Compound, Symmetry, System, Functional, Remark, Result, experimental value
PZO, R3c, -, MACE-MPA-0 (machine-learned potential), -, bulk modulus B 78 GPa, PbZrO3 (Pbam): bulk modulus 102 GPa
Bi4As3 (bismuth arsenide), R-3m, "Sb substitutional on Bi (3-fold site), 1-in-16 replacement", BEEF-vdW, doubtful: it includes the strain energy of another functional's geometry, ΔE_sub -0.22 eV, -